Simulation summary

We ran r²SCAN on SrPd2Ga3 (Cmcm) and found that its Sr 4d partial density of states at the Fermi level per eV per Sr atom is 0.46, its Pd 4d partial density of states at the Fermi level per eV per Pd atom is 0.27, its Ga 4s partial density of states at the Fermi level per eV per Ga atom is 0.042 and its Ga 4p partial density of states at the Fermi level per eV per Ga atom is 0.45. We ran r²SCAN on Zr5Ni4Al (P4/m) and found that its Zr 4d partial density of states at the Fermi level per eV per Zr atom is 0.73, its Ni 3d partial density of states at the Fermi level per eV per Ni atom is 0.27 and its Al 3p partial density of states at the Fermi level per eV per Al atom is 0.27.